First-principles data

According to DFT-r2SCAN, DyZn5 (space group P6/mmm) has a wavelength of the dip in reflectivity of 450 nm and a dip reflectance of 52 %.

According to DFT-r2SCAN, Mg4Ni2GaAl (space group P-6m2) has a wavelength of the dip in reflectivity of 480 nm and a dip reflectance of 47 %.

At the DFT-r2SCAN level, Na3AuGe4 (space group Pmmn) shows a wavelength of the dip in reflectivity of 510 nm and a dip reflectance of 39 %.

At the DFT-r2SCAN level, Mg2Hg (space group Pnma) shows a wavelength of the dip in reflectivity of 720 nm and a dip reflectance of 75 %.

At the DFT-r2SCAN level, polydymite (Ni3S4) shows a wavelength of the dip in reflectivity of 490 nm and a dip reflectance of 42 %.

According to DFT-r2SCAN, ordered YSe0.8S0.2 (space group I4/mmm) has a wavelength of the dip in reflectivity of 400 nm and a dip reflectance of 6 %.

At the DFT-r2SCAN level, CuZnSn (space group F-43m) shows a wavelength of the dip in reflectivity of 610 nm and a dip reflectance of 44 %.

At the DFT-r2SCAN level, NbPS (space group Immm) shows a wavelength of the dip in reflectivity of 690 nm and a dip reflectance of 40 %.

At the DFT-r2SCAN level, HfCuAgZn (space group F-43m) shows a wavelength of the dip in reflectivity of 450 nm and a dip reflectance of 36 %.

At the DFT-r2SCAN level, TaFeRuIr (space group Pmmm) shows a wavelength of the dip in reflectivity of 650 nm and a dip reflectance of 52 %.

At the DFT-r2SCAN level, Sc6InAl (space group P4/mmm) shows a wavelength of the dip in reflectivity of 400 nm and a dip reflectance of 37 %.

At the DFT-r2SCAN level, Fr2Rh3O4 (space group Fmmm) shows a wavelength of the dip in reflectivity of 490 nm and a dip reflectance of 7 %.

According to r2SCAN+rVV10, Ag2Te2S (space group C2/m) has a wavelength of the dip in reflectivity of 530 nm and a dip reflectance of 22 %.

According to DFT-r2SCAN, CoNi4Ga5 (space group P4/mmm) has a wavelength of the dip in reflectivity of 600 nm and a dip reflectance of 40 %.

According to DFT-r2SCAN, CaAl2 (space group P63/mmc) has a wavelength of the dip in reflectivity of 440 nm and a dip reflectance of 57 %.

According to DFT-r2SCAN, LaRh2In (space group P63/mmc) has a wavelength of the dip in reflectivity of 690 nm and a dip reflectance of 55 %.